DFT results

[RPBE//rev-vdW-DF2] HCOOH* → CHOH* + O* on Mo(110) precovered with 6.2 O/nm², 1.12 nm² cell (remark: the barrier may be too high, as the path starts above the reactants' lowest state): reverse activation barrier from the separately adsorbed products = 1.11 eV, energy of the transition state less that on the clean surface, both relative to the gas = 0.46 eV